[TASK on r²SCAN geometries] heavily boron-doped 3C-SiC (F-43m, doping concentration 3.0×10²¹ cm⁻³, 6.25% C-site substitution), periodic charge-neutral doping, pristine r2SCAN lattice constants, SOC not included (remark: not checked against measurements; the Fermi level is uncertain): Fermi level position below the valence band maximum = 0.200 eV, Fermi level position below the conduction band minimum = 1.833 eV
[TASK on r²SCAN+rVV10 geometries] hexagonal 2H-WS2 (P63/mmc) with S sites 2.08% occupied by N (7.7×10²⁰ dopants/cm³), layered bulk, neutral dopants in a periodic supercell, undoped r2SCAN+rVV10 lattice parameters, without SOC (remark: not checked against measurements): Fermi level depth below the valence band maximum (undoped host, rigid-band approximation, same hole concentration) = 0.441 eV, rigid-band density of states at the Fermi level of the undoped host at the same hole concentration = 3e+21 per eV per cm³
[r²SCAN on r²SCAN+rVV10 geometries] hexagonal 2H-WS2 (P63/mmc) with W sites 4.17% occupied by Nb (7.7×10²⁰ dopants/cm³), layered bulk, neutral dopants in a periodic supercell, undoped r2SCAN+rVV10 lattice parameters, without SOC (remark: not checked against measurements): distance of E_F below the VB edge (undoped host, equal number of holes, jellium countercharge) = 0.423 eV
[HSE06 on r²SCAN geometries] F-43m GaAs host with germanium incorporated at 3.12% of the arsenic lattice positions (6.9×10²⁰ cm⁻³), periodic charge-neutral doping, pristine r2SCAN lattice constants, SOC not included (remark: not checked against measurements): Fermi level depth below the valence band maximum (undoped host, rigid-band approximation, same hole concentration) = 0.228 eV, rigid-band density of states at the Fermi level of the undoped host at the same hole concentration = 4.7e+21 per eV per cm³